Computed values

r2SCAN+rVV10 predicts that a ferroelectric Pca2_1 Hf0.5Zr0.5O2(001) film sandwiched between O-terminated RuO2(100) electrodes under short-circuit conditions (8 cation planes thick, ordered alloy, rutile RuO2 strained to fit the film, abrupt single-domain model, polarization counted from cubic fluorite, with 1 O removed for each outermost cation at its top interface, polarized toward the top interface, at the interface that the polarization points toward) (remark: not checked against measurements; an electrode reconstructed; the film reconstructed here) has an areal number density of film Zr to electrode O contacts of 13.9 per nm², a min. contact length (film Zr to electrode O) of 2.00 Å, an average Zr–O contact length (Zr in the film, O in the electrode) of 2.16 Å, an areal number density of film Hf to electrode O contacts of 10.1 per nm², a min. contact length (film Hf to electrode O) of 2.01 Å and an average Hf–O contact length (Hf in the film, O in the electrode) of 2.08 Å.